{"compound": "MgN4Ta2", "space_group": "Cm", "method": "DFT (r2SCAN)", "crystallographic density D_x [g/cc]": 8.95, "energy above the convex hull of competing phases [meV atom⁻¹]": 99, "crystal binding energy relative to isolated atoms [eV atom⁻¹]": 6.45}
{"compound": "Mg4Na", "space_group": "P-6", "method": "DFT (r2SCAN)", "crystallographic density D_x [g/cc]": 1.57, "energy above the convex hull of competing phases [meV atom⁻¹]": 12, "crystal binding energy relative to isolated atoms [eV atom⁻¹]": 1.57, "density of states at the Fermi level [per eV per atom]": 0.38}
{"compound": "Nb2O5Si", "space_group": "P-1", "method": "DFT (r2SCAN)", "crystallographic density D_x [g/cc]": 5.16, "energy above the convex hull of competing phases [meV atom⁻¹]": 14, "crystal binding energy relative to isolated atoms [eV atom⁻¹]": 6.70}
{"compound": "KNa2P", "space_group": "Fm-3m", "method": "LAK", "crystallographic density D_x [g/cc]": 2.15, "energy above the convex hull of competing phases [meV atom⁻¹]": 30}